HfNbSi₄Ti₂ in #47 by PBE -> average DOS within approximately ±0.2 eV of the Fermi level 0.565 states/eV per atom
MoVS4 in P-6m2, +0.5% biaxial strain in the (0001) plane by r2SCAN -> average DOS within approximately ±0.2 eV of the Fermi level 0.132 states/eV per atom, near-E_F spin polarization -54.85 %, maximum local spin moment 0.986 Bohr magnetons
Ag₃Ca₂Ga₃ in #6, -3% biaxial strain in the (010) plane by PBE -> average DOS within approximately ±0.2 eV of the Fermi level 0.466 states/eV per atom, E_strained − E_unstrained 11.87 meV/atom, average in-plane stress (tensile positive) -2.946 GPa
CoGeW in #189 by PBE -> average DOS within approximately ±0.2 eV of the Fermi level 0.999 states/eV per atom, near-E_F spin polarization -23.34 %, maximum local spin moment 0.748 Bohr magnetons
AgIrPt₂ in #12, on the lattice of Ru2IrAg by LDA -> average DOS within approximately ±0.2 eV of the Fermi level 1.277 states/eV per atom, average band velocity magnitude at E_F 2.950 10⁵ m/s
CdMg₂ in #225 by PBE -> average DOS within approximately ±0.2 eV of the Fermi level 0.499 states/eV per atom, average band velocity magnitude at E_F 9.337 10⁵ m/s
VSn2 in P6422 by PBEsol -> average DOS within approximately ±0.2 eV of the Fermi level 0.735 states/eV per atom, near-E_F spin polarization 27.09 %, maximum local spin moment 0.435 Bohr magnetons
theta-Ni₂Si in #194 by LDA -> average DOS within approximately ±0.2 eV of the Fermi level 0.547 states/eV per atom
MoS₄Ta in #187, -2% biaxial strain in the (0001) plane by PBE+D3(BJ) -> average DOS within approximately ±0.2 eV of the Fermi level 0.386 states/eV per atom, E_strained − E_unstrained 13.46 meV/atom, average in-plane stress (tensile positive) -5.854 GPa
CTa in #187, on the lattice of TaN by PW91 -> average DOS within approximately ±0.2 eV of the Fermi level 0.714 states/eV per atom, average band velocity magnitude at E_F 4.172 10⁵ m/s
face-centered cubic Hf by r2SCAN -> average DOS within approximately ±0.2 eV of the Fermi level 1.338 states/eV per atom, average band velocity magnitude at E_F 4.624 10⁵ m/s, shear modulus (VRH average) 49.84 GPa, VRH-averaged elastic modulus E 129.2 GPa, stiffness matrix element C11 143.5 GPa, stiffness matrix element C12 86.47 GPa [measured: Hf (P63/mmc): Young's modulus 141 GPa (293 K); Hf (hcp, P63/mmc): shear modulus 56 GPa (polycrystal, 298 K)]
cubic Laves phase Mo₂Zr, +1.6% biaxial strain in the (001) plane by r2SCAN+rVV10 -> average DOS within approximately ±0.2 eV of the Fermi level 0.523 states/eV per atom
rock-salt AsIn in #225 by SCAN -> average DOS within approximately ±0.2 eV of the Fermi level 0.534 states/eV per atom, average band velocity magnitude at E_F 8.453 10⁵ m/s
ordered CrW₀.₅Mo₀.₅N₂ in #156, -1% biaxial strain in the (0001) plane by r2SCAN -> average DOS within approximately ±0.2 eV of the Fermi level 0.509 states/eV per atom
L21 AlCo₂Fe, +1.5% uniaxial strain along [001] by WC (remark: doubtful) -> average DOS within approximately ±0.2 eV of the Fermi level 0.267 states/eV per atom, near-E_F spin polarization 64.89 %
Mg in Fm-3m by PBEsol -> average DOS within approximately ±0.2 eV of the Fermi level 0.464 states/eV per atom, average band velocity magnitude at E_F 11.45 10⁵ m/s, shear modulus (VRH average) 15.86 GPa, VRH-averaged elastic modulus E 41.66 GPa, stiffness matrix element C11 47.45 GPa, stiffness matrix element C12 32.00 GPa [measured: Mg (P63/mmc): Young's modulus 45 GPa (soft); Mg (hexagonal, P63/mmc): shear modulus 17.7 GPa]
CuTi in #38, -3% uniaxial strain along [100], other dimensions held by PBE -> average DOS within approximately ±0.2 eV of the Fermi level 1.026 states/eV per atom, E_strained − E_unstrained 7.664 meV/atom, uniaxial stress (tension positive) -5.505 GPa
CNNbTa in #156, at 5 GPa by SCAN -> average DOS within approximately ±0.2 eV of the Fermi level 0.376 states/eV per atom, average band velocity magnitude at E_F 4.708 10⁵ m/s
TaCrN2 in Imm2, on the lattice of TaWN2 by PBE -> average DOS within approximately ±0.2 eV of the Fermi level 0.533 states/eV per atom, average band velocity magnitude at E_F 1.945 10⁵ m/s, near-E_F spin polarization 77.93 %, maximum local spin moment 1.160 Bohr magnetons
CaF2-type CoSi₂, at 4.5 GPa by LAK -> average DOS within approximately ±0.2 eV of the Fermi level 0.318 states/eV per atom, average band velocity magnitude at E_F 7.892 10⁵ m/s
BaO₄RhSr in #107, +2.4% biaxial strain in the (001) plane, other dimensions held by PBE (remark: doubtful) -> average DOS within approximately ±0.2 eV of the Fermi level 0.605 states/eV per atom, near-E_F spin polarization -47.41 %, maximum local spin moment 0.593 Bohr magnetons
CoRh in #187, +3% biaxial strain in the (0001) plane, other dimensions held by LDA -> average DOS within approximately ±0.2 eV of the Fermi level 1.110 states/eV per atom, average band velocity magnitude at E_F 3.487 10⁵ m/s, near-E_F spin polarization -18.57 %, maximum local spin moment 1.917 Bohr magnetons
Ag₃Sb in #25, +2% uniaxial strain along [001], other dimensions held by optB88-vdW -> average DOS within approximately ±0.2 eV of the Fermi level 0.322 states/eV per atom, average band velocity magnitude at E_F 8.673 10⁵ m/s, E_strained − E_unstrained 2.328 meV/atom, uniaxial stress (tension positive) 1.518 GPa
CoSi in P63/mmc by LDA -> average DOS within approximately ±0.2 eV of the Fermi level 0.486 states/eV per atom, average band velocity magnitude at E_F 5.488 10⁵ m/s